Calculated properties

Crystal & Method & min. Ag-Ag interatomic distance, d_min [Å] \\
\hline
Σ19 (532)[-111] symmetric tilt grain boundary in fcc Ag & r2SCAN & 2.69 \\